RuSrLi₂Si [P4/nmm, tetragonal] / r²SCAN / modulus of rigidity 20 GPa / Young's modulus of elasticity 49 GPa
Mn2PtB2 [Cmmm] / r²SCAN / modulus of rigidity 120 GPa / Young's modulus of elasticity 296 GPa
MgNiAl2 [P4/mmm] / r²SCAN / modulus of rigidity 38 GPa / Young's modulus of elasticity 101 GPa
NbGaAlGe [I-4m2] / r²SCAN / modulus of rigidity 57.2 GPa / Young's modulus of elasticity 150 GPa
Pd₇Fe₂ [P3̄1m, trigonal] / r²SCAN / modulus of rigidity 55 GPa / Young's modulus of elasticity 150 GPa
Ta₂LiN₃ [C2/m, monoclinic] / r²SCAN / modulus of rigidity 163 GPa / Young's modulus of elasticity 405 GPa
IrCo [P3̄m1, trigonal] / r²SCAN / modulus of rigidity 130 GPa / Young's modulus of elasticity 339 GPa
In₄GeTe₄ [I4̄3m, cubic] / r2SCAN+rVV10 / modulus of rigidity 14 GPa / Young's modulus of elasticity 37 GPa
Bi₂Se [P3̄m1, trigonal] / r2SCAN+rVV10 / modulus of rigidity 19 GPa / Young's modulus of elasticity 48 GPa
RhAuSn2 [Pmma] / r²SCAN / modulus of rigidity 39 GPa / Young's modulus of elasticity 104 GPa
NdKS₂ [R3̄m, rhombohedral] / r2SCAN+rVV10 / modulus of rigidity 29 GPa / Young's modulus of elasticity 72 GPa
HfGeSb₆Te₁₂ [P3m1, trigonal] / r2SCAN+rVV10 / modulus of rigidity 18 GPa / Young's modulus of elasticity 45 GPa
AlTi₅Sb₃ [Cmcm, orthorhombic] / r²SCAN / modulus of rigidity 64 GPa / Young's modulus of elasticity 161 GPa
rhombohedral NbLiO₃ [R3c, rhombohedral] / r²SCAN / modulus of rigidity 67 GPa / Young's modulus of elasticity 169 GPa; vs measured: shear modulus = 66.2 GPa (trigonal, single crystal, 293 K, Hill average of single-crystal constants, adiabatic, resonance), Young's modulus = 170 GPa
BeZn₂HgTe₄ [I4̄2m, tetragonal] / r²SCAN / modulus of rigidity 25 GPa / Young's modulus of elasticity 64 GPa
Sn₂TlMg₂As₅ [C2, monoclinic] / r²SCAN / modulus of rigidity 24 GPa / Young's modulus of elasticity 61 GPa
ScNd₂Si₂ [P4/mbm, tetragonal] / r²SCAN / modulus of rigidity 56 GPa / Young's modulus of elasticity 136 GPa
BaLa9Ge2S8 [P4/nmm] / r²SCAN / modulus of rigidity 41 GPa / Young's modulus of elasticity 103 GPa
GaCu₃Ni₁₂V₄ [P2₁/m, monoclinic] / r²SCAN / modulus of rigidity 89 GPa / Young's modulus of elasticity 234 GPa
TiO₂-II / r2SCAN+U+rVV10 / modulus of rigidity 100 GPa / Young's modulus of elasticity 262 GPa; vs measured: TiO2 (rutile, P42/mnm): shear modulus = 111 GPa; TiO2 (tetragonal): Young's modulus = 280 GPa
Ta2Pt2C [P-3m1] / r²SCAN / modulus of rigidity 41 GPa / Young's modulus of elasticity 116 GPa
Ba3Cu3AuSi2 [P-62m] / r²SCAN / modulus of rigidity 21 GPa / Young's modulus of elasticity 56 GPa
GaAs₂O₆ [P6₃, hexagonal] / r²SCAN / modulus of rigidity 40 GPa / Young's modulus of elasticity 96 GPa
Hf4SiN3 [P63/mmc] / r²SCAN / modulus of rigidity 121 GPa / Young's modulus of elasticity 308 GPa